{"formula": "gaseous Ni(CH3O)(acac)", "case": "acac: acetylacetonate", "xc": "PBE0-D3(BJ)//ωB97X-D3(BJ)", "remark": "the singlet is spin-contaminated, so the true gap may be twice this", "energy of the singlet relative to the triplet [kJ/mol]": 33.0}
{"formula": "gaseous Mo(HCOO)(OH)Br2", "xc": "ωB97M-V//ωB97X-D3(BJ)", "remark": "the singlet is spin-contaminated, so the true gap may be twice this", "energy of the singlet relative to the triplet [kJ/mol]": 35.8}